* Si(110) with adsorbed H covering the rest of the surface, band of the Si-H stretch of SiH bonded to three Si (2 modes per cell) at the reacting site before the step PH3(g) → PH2* + H* (at two bonded surface atoms (bare Si and bare Si)), 1.3 nm² cell: r2SCAN+rVV10 mean length of the stretching bonds 1.496 Å, Cartesian force constant between the bond's two atoms (along the bond) 15.7 eV/Å²
* a-SiO2 with 4.1 surface OH sites per nm², band of the antisymmetric Mo-O stretch of O bonded to Mo and Si (mixed with the Si-O stretch of OH bonded to Si; one mode per cell) at the reacting site after the step O-H* + O-MoCl4* → (O)2MoCl3* + HCl (earlier: MoCl5 binds at O-H and loses Cl as HCl), 1.5 nm² cell: rev-vdW-DF2 (remark: one small patch, and a learned potential made the glass; the product may have lower forms) mean length of the stretching bonds 1.815 Å